First-principles data

rev-vdW-DF2 run on reaction Ru(tmm)(CO)3* + O* → Ru(CH2C(CH)CH2)(CO)3* + OH* on Ru(10-11), tmm: trimethylenemethane finished: C-H bond length in the transition state (breaking bond) = 1.54 Å, dTS(H-O), forming bond = 1.31 Å, TS imaginary mode frequency with a frozen slab (absolute value) = 1614 cm⁻¹, Q_ads^TS (Bader, net) = -2.03 e, ZPE difference between transition state and initial state = -0.16 eV